Calculated properties

Q: What does LDA give for the (11-20) face of BeSrSbH [P3m1, #156] (d<sub>slab</sub> = 16.8 Å)?
A: The valence band maximum below the vacuum level is 4.43 eV.

Task: estimate the HSE03 result for the (11-20) surface of NaLiCuF6 [P312] (5.0 Å film) (remark: doubtful: this k-mesh is coarse for a metal).
Answer: valence band maximum below the vacuum level 10.18 eV

Task: estimate the HISS result for the (010) face of Sc<sub>2</sub>Te<sub>3</sub> (scandium(III) telluride) [Immm, #71] (d<sub>slab</sub> = 11.5 Å).
Answer: valence band maximum below the vacuum level 5.77 eV

Q: What does r2SCAN+D3(BJ)-ATM give for the (11-20) face of KAsF<sub>6</sub> (potassium hexafluoroarsenate) [R-3m, #166] (d<sub>slab</sub> = 15.0 Å)?
A: The valence band maximum below the vacuum level is 10.02 eV.

Task: estimate the HSE06 result for the (10-11) surface of SrAs2O6 [P63/mcm] (5.9 Å film).
Answer: valence band maximum below the vacuum level 8.25 eV

Q: What does r2SCAN give for a (001)-oriented slab of CsBH<sub>4</sub> (cesium borohydride) (thickness: approx. 14 Å, indexing: ordered cell, substitution: Cl for outermost H)?
A: The valence band maximum below the vacuum level is 4.64 eV.

Task: estimate the PBEsol result for the (010) surface of CaH2F4 [Fddd] (7.5 Å film).
Answer: valence band maximum below the vacuum level 8.62 eV

Q: What does HISS give for the (11-20) surface of CsFeGaF6 [P312] (5.4 Å film)?
A: The valence band maximum below the vacuum level is 6.44 eV.

Q: What does HSE12 give for a (100)-oriented slab of KMnF<sub>3</sub> (potassium manganese fluoride) (roughly 9 Å in thickness, outermost F sites occupied by Cl)?
A: The valence band maximum below the vacuum level is 7.49 eV.

Task: estimate the LDA result for a (100) film of Y2Ge3N4O3 (about 8 Å thick (on the ordered crystal's own axes), with As for the outermost N).
Answer: valence band maximum below the vacuum level 5.57 eV

Q: What does PBEsol give for the (100) face of ordered Sr<sub>0.8</sub>Ca<sub>0.2</sub>S [I4/mmm, #139] (d<sub>slab</sub> = 8.4 Å)?
A: The valence band maximum below the vacuum level is 4.24 eV.

Task: estimate the LDA result for a two-dimensional crystal of CdCa<sub>2</sub>I<sub>6</sub> [P-31m, #162] (2 layers thick).
Answer: valence band maximum below the vacuum level 6.84 eV

Task: estimate the LDA result for a sheet of WMoS3Se [Pmc21] (3 layers) (remark: doubtful).
Answer: valence band maximum below the vacuum level 5.89 eV

Task: estimate the HSE06+D3(BJ) result for a sheet of GeP [R-3m] (1 layer).
Answer: valence band maximum below the vacuum level 6.25 eV

Task: estimate the PBEsol result for the (100) face of Ga<sub>2</sub>BAs<sub>3</sub> [I-4m2, #119] (d<sub>slab</sub> = 3.8 Å).
Answer: valence band maximum below the vacuum level 4.80 eV

Q: What does vdW-DF-C09 give for the (100) face of LiRbSe [P4/nmm, #129] (d<sub>slab</sub> = 20.5 Å)?
A: The valence band maximum below the vacuum level is 3.79 eV.

Task: estimate the optB88-vdW result for the (11-20) face of HgAs<sub>2</sub> [P-3m1, #164] (d<sub>slab</sub> = 9.2 Å).
Answer: valence band maximum below the vacuum level 4.76 eV

Q: What does HISS give for the (010) surface of Mg2CdS2Se [Cmc21] (3.6 Å film)?
A: The valence band maximum below the vacuum level is 7.13 eV.

Task: estimate the HSE12 result for the (11-20) face of CdMgSSe [P3m1, #156] (d<sub>slab</sub> = 6.3 Å).
Answer: valence band maximum below the vacuum level 6.93 eV

Task: estimate the HSE06 result for the (11-20) surface of Ca3N2 [P-3m1] (9.6 Å film).
Answer: valence band maximum below the vacuum level 3.22 eV

Task: estimate the HSE06 result for the (110) face of Zn<sub>2</sub>OSe [I-42d, #122] (d<sub>slab</sub> = 7.2 Å).
Answer: valence band maximum below the vacuum level 6.31 eV

Task: estimate the r2SCAN result for the (100) face of Ba<sub>3</sub>SiCl<sub>2</sub> [Immm, #71] (d<sub>slab</sub> = 9.4 Å).
Answer: valence band maximum below the vacuum level 2.08 eV

Task: estimate the PBEsol result for the (010) face of ordered Ge<sub>0.75</sub>Si<sub>0.25</sub> [Pmm2, #25] (13.0 Å layer with hydrogen surface passivation).
Answer: valence band maximum below the vacuum level 4.22 eV

Q: What does vdW-DF give for a (001)-oriented slab of GaHg<sub>2</sub>CsSe<sub>4</sub> (thickness: approx. 9 Å, indexing: ordered cell, substitution: Cd for outermost Hg)?
A: The valence band maximum below the vacuum level is 5.38 eV.